DFT results

r2SCAN on r2SCAN+rVV10 geometries run on Ru(0001), with a full layer of H in fcc hollows, surface Ru atom (bonded to 4 H and 9 Ru; 0.1 Å above the adsorbate-free surface's top heavy atom) beside intact adsorbed SO2, coverage 0.99 per nm² (remark: a bond of the surface opens) finished: Bader charge of Ru (ground state) = 0.18 e, Bader charge of Ru (with the core hole, counting its charge) = -0.17 e